Q: What does r2SCAN with HSE06 band edges give for Pb on Bi's site in Bi25GaO39 in P1 (site 1a at 0.25 0.07 0.58, in the growth that favours it most) (remark: further charges may be stable)?
A: The defect formation energy of the +2 charge state for EF at the valence band edge is 0.10 eV.

Q: What does r2SCAN with HSE06 band edges give for a bismuth-on-lanthanum antisite defect in LaBiO4 in C2/c (atomic chemical potentials pinned by the products of host decomposition)?
A: The defect formation energy of the 0 charge state for EF at the valence band edge is 0.13 eV.

Q: What does r2SCAN with HSE06 band edges give for La on Ba's site in Ba2ZrTiO6 in Fm-3m (in the growth that favours it most) (remark: further charges may be stable)?
A: The defect formation energy of the +1 charge state for EF at the valence band edge is -3.00 eV and the defect formation energy of the 0 charge state for EF at the valence band edge is 0.80 eV.

Q: What does r2SCAN with HSE06 band edges give for interstitial oxygen in BaNbSbO6 in P-31c (in the growth regime where the defect forms most readily)?
A: The defect formation energy of the +3 charge state for EF at the valence band edge is -1.16 eV and the defect formation energy of the +1 charge state for EF at the valence band edge is 0.87 eV.

Task: estimate the r2SCAN+rVV10 with HSE06 band edges result for nitrogen at the oxygen position in inverse perovskite Sr3GeO in Pnma (in the growth regime where the defect forms most readily) (remark: Its formation energy is below zero at every Fermi level, so either the crystal takes up this defect in bulk, or a competing phase that would limit it isn't listed).
Answer: defect formation energy of the 0 charge state for EF at the valence band edge -0.20 eV and defect formation energy of the -1 charge state for EF at the valence band edge -0.20 eV

Task: estimate the r2SCAN with HSE06 band edges result for a cadmium-on-magnesium antisite defect in ordered Mg0.5Cd0.5O in Cm (2a site (0.26, 0, 0.76), most favorable growth conditions for the defect).
Answer: defect formation energy of the 0 charge state for EF at the valence band edge -0.02 eV

Q: What does r2SCAN+rVV10 with HSE06 band edges give for Cd on Te's site in CdMoTeO6 in P-421m (in the growth that favours it most)?
A: The defect formation energy of the +2 charge state for EF at the valence band edge is 1.22 eV and the defect formation energy of the +1 charge state for EF at the valence band edge is 2.05 eV.

Q: What does r2SCAN with HSE06 band edges give for sulfur at the nitrogen position in GaN (in the growth regime where the defect forms most readily) (remark: further charges may be stable)?
A: The defect formation energy of the +1 charge state for EF at the valence band edge is -0.75 eV.